DFT results

PBEsol+D3(BJ) run on ordered Cd0.75Zn0.25Se in Cm finished: hole effective mass (harmonic mean over directions) = 0.199 m_0
PW91 run on hcp iron in P6_3/mmc, (11-20) surface plane, t_film = 4.9 Å (remark: doubtful) finished: work function = 4.54 eV [observed: Fe (phase not stated): work function 4.68 eV (one particular crystal face)]
PBE+D3(BJ) run on PbCdS2 in R-3m, (10-10) surface, 6.9 Å film finished: IP = 5.47 eV
GGA-PBE run on ordered In0.25Al0.75P in P3m1, neutral P(i) center, 32-atom simulation cell (remark: doubtful) finished: net magnetic moment of the simulation cell (spin only) = 0.114 μ_B, highest spin magnetic moment among all atomic sites = 0.016 μ_B